Computed values

formula & space group & theory & mean Bader charge on dysprosium atoms [e] & mean Bader charge on sulfur atoms [e] & mean Bader charge on iodine atoms [e] \\
\hline
DySI & Pmmn, no. 59 & r²SCAN+rVV10 & 1.95 & -1.31 & -0.64 \\